Se-substituted polar orthorhombic Hf0.5Zr0.5O2 (Pca2_1) with Se on 1.56% of the anion sites, fully relaxed, single Hf16Zr16O63Se SQS; r2SCAN+rVV10; mean Born dynamical charge of Hf: 5.27 e; mean Born dynamical charge of Zr: 5.32 e; mean Born dynamical charge of O: -2.66 e; mean Born dynamical charge of Se: -1.66 e